{"compound": "orthorhombic BaMoO4", "space_group": "Pnma, no. 62", "system": "spin-restricted", "method": "HSE06", "calculated E_g (direct) [eV]": 6.11, "crystal density [g cm⁻³]": 4.71, "experiment": "BaMoO4 (I41/a): density = 4.975 g/cm³ (298 K); BaMoO4 (scheelite, I41/a): optical gap = 4.3 eV (powder, solid-state synthesis at 900 C, crystallite size 154 nm, UV-Vis absorption)"}
{"compound": "orthorhombic RbScTi2O6", "space_group": "Cmcm, no. 63", "method": "r2SCAN", "E_form [eV/atom]": -3.28}
{"compound": "triclinic Na2Mn2As2O7(AsO4)", "space_group": "P1, no. 1", "system": "element: Na", "method": "r²SCAN+U", "avg. E_bind of Na in the lattice [eV/atom]": 3.72, "average voltage for complete sodium deintercalation [V]": 3.72, "volume expansion on Na insertion, relative to the empty host [%]": 20.6, "ΔE vs. competing phases (all Na extracted) [meV per atom]": 50, "average voltage for full Na extraction [V]": 3.72}
{"compound": "orthorhombic Sr2La2Fe4O11", "space_group": "Amm2, no. 38", "method": "r2SCAN", "E_form [eV/atom]": -2.57}
{"compound": "monoclinic CoAsO4", "space_group": "P2/c, no. 13", "method": "r²SCAN+U", "E_form [eV/atom]": -1.27}
{"compound": "tetragonal Ta2ReIr5B", "space_group": "P4/nmm, no. 129", "method": "r2SCAN", "bulk modulus B [GPa]": 338}
{"compound": "monoclinic Y4Si2Te9", "space_group": "C2/m, no. 12", "method": "r²SCAN+rVV10", "cell volume per atom [A^3/atom]": 33.8}
{"compound": "anti-Th3P4-type La4Sb3", "method": "PBE", "crystal density [g cm⁻³]": 6.67, "formation energy with respect to competing phases [meV per atom]": -14, "cohesion energy [eV/atom]": 4.71, "N(E_F) [per eV per atom]": 1.23}